YHfSb, (100) film, around 8 Å in thickness, indices relative to the ordered structure's axes, outermost Y exchanged for Lu; r2SCAN; DOS near EF (about ±0.2 eV): 0.968 states/eV per atom
hexagonal Ni3InBi (P-6m2); r2SCAN; DOS near EF (about ±0.2 eV): 0.589 states/eV per atom
Ag3Cu, (110) film, around 8 Å thick, {100} surface in the parent cubic setting; r2SCAN (remark: doubtful); DOS near EF (about ±0.2 eV): 0.359 states/eV per atom
rhombohedral Cu2Sn3 (0001) surface (R-3c), slab thickness = 5.2 Å; PBEsol; DOS near EF (about ±0.2 eV): 0.477 states/eV per atom
monoclinic Au6Sn2Bi (001) surface (C2/c), slab thickness = 3.5 Å; r²SCAN+D3(BJ); DOS near EF (about ±0.2 eV): 0.464 states/eV per atom
hexagonal TiCu3 (P6_3/mmc); HSE06; DOS near EF (about ±0.2 eV): 0.658 states/eV per atom
cubic TiIrZn2 (110) surface (F-43m), slab thickness = 6.5 Å; optB88-vdW (remark: doubtful: the cell's symmetry or starting geometry may have kept it from a lower structure); DOS near EF (about ±0.2 eV): 0.847 states/eV per atom
monoclinic Sc2RhGeSi (001) surface (C2/m), slab thickness = 8.4 Å; HSE06; DOS near EF (about ±0.2 eV): 0.317 states/eV per atom
PtCu2, (001) film, about 11 Å thick, with Ag for the outermost Cu; PBEsol (remark: doubtful); DOS near EF (about ±0.2 eV): 0.467 states/eV per atom
V4MoPt5 (P4/mmm), (110) surface, 5.7 Å film; vdW-DF-C09; DOS near EF (about ±0.2 eV): 1.150 states/eV per atom
trigonal Ni2Cu7 (10-10) surface (P-31m), slab thickness = 11.2 Å; PBEsol; DOS near EF (about ±0.2 eV): 0.673 states/eV per atom
tetragonal ScAuAg (100) surface (P4/nmm), slab thickness = 7.0 Å; optB88-vdW; DOS near EF (about ±0.2 eV): 0.629 states/eV per atom
PtPdTeSe3 (Pc), (010) surface, 18.0 Å film; rev-vdW-DF2; DOS near EF (about ±0.2 eV): 0.397 states/eV per atom
CaRhSiN (P4/nmm); HISS+SOC; DOS near EF (about ±0.2 eV): 0.114 states/eV per atom
tetragonal Ca2CuO2Cl2 (calcium copper oxychloride) (I4/mmm), (100)-oriented surface, slab thickness = 7.6 Å; HSE06; DOS near EF (about ±0.2 eV): 0.211 states/eV per atom
monoclinic YScMn2CSi2 (010) surface (Cm), slab thickness = 5.5 Å; r²SCAN+rVV10; DOS near EF (about ±0.2 eV): 0.504 states/eV per atom; spin polarization P close to the Fermi level: 10.00 %; highest spin moment of any atom: 2.856 Bohr magnetons
tetragonal SrPt2Zn4 (001) surface (P4_2/mnm), slab thickness = 10.3 Å; PBEsol; DOS near EF (about ±0.2 eV): 0.325 states/eV per atom
Pd8SbTe2, (100) film, about 7 Å thick (on the ordered crystal's own axes), with S for the outermost Te; WC; DOS near EF (about ±0.2 eV): 0.520 states/eV per atom
tetragonal PtPd3 (I4/mmm); PBEsol; DOS near EF (about ±0.2 eV): 2.027 states/eV per atom; Fermi velocity averaged over the Fermi surface: 2.698 10⁵ m/s
orthorhombic V5Au (100) surface (Cmmm), slab thickness = 8.7 Å; mBEEF; DOS near EF (about ±0.2 eV): 1.214 states/eV per atom
cubic IrNiCuAl (F-43m); HISS; DOS near EF (about ±0.2 eV): 0.292 states/eV per atom; Fermi velocity averaged over the Fermi surface: 7.028 10⁵ m/s
ZrCoPt2, (100) film, thickness ≈ 8 Å, indexed as {110} in the underlying tetragonal cell, Fe substituted for the outermost Co; r2SCAN; DOS near EF (about ±0.2 eV): 0.677 states/eV per atom; spin polarization P close to the Fermi level: -16.24 %; highest spin moment of any atom: 3.481 Bohr magnetons
Ta3W3Mo (R3m), (11-20) surface, 11.3 Å film; HSEsol; DOS near EF (about ±0.2 eV): 0.574 states/eV per atom
monoclinic Mo2As3 (001) surface (P2_1/m), slab thickness = 8.6 Å; LDA; DOS near EF (about ±0.2 eV): 0.759 states/eV per atom
tetragonal HfTi2Ge2 (101) surface (P4/mbm), slab thickness = 12.2 Å; HSE06; DOS near EF (about ±0.2 eV): 0.533 states/eV per atom
tetragonal Mg4Sc5Ni (P4/mmm); r²SCAN+rVV10; DOS near EF (about ±0.2 eV): 0.839 states/eV per atom; highest spin moment of any atom: 0.000 Bohr magnetons
Ba2PtNi (R3m), (11-20) surface, 8.6 Å film; PBEsol; DOS near EF (about ±0.2 eV): 0.958 states/eV per atom; spin polarization P close to the Fermi level: -7.65 %; highest spin moment of any atom: 0.143 Bohr magnetons
tetragonal SrLa3Zn2 (101) surface (P4/mmm), slab thickness = 14.5 Å; HSEsol; DOS near EF (about ±0.2 eV): 0.859 states/eV per atom
orthorhombic ordered Zr0.5Ti0.5Si2 (100) surface (Pmma), slab thickness = 10.8 Å; PBEsol; DOS near EF (about ±0.2 eV): 0.357 states/eV per atom
YIr4Ga6 (I-42m), (001) surface, 4.6 Å film; PBEsol; DOS near EF (about ±0.2 eV): 0.662 states/eV per atom
YScPd (P-62m), (10-10) surface, 12.2 Å film; r2SCAN; DOS near EF (about ±0.2 eV): 1.181 states/eV per atom
tetragonal TiPdNiAu (I-4m2); PBEsol; DOS near EF (about ±0.2 eV): 0.397 states/eV per atom; Fermi velocity averaged over the Fermi surface: 4.445 10⁵ m/s; Hill-averaged shear modulus GH: 76.37 GPa; modulus of elasticity (Hill average): 203.3 GPa; C11: 252.3 GPa; C12: 187.3 GPa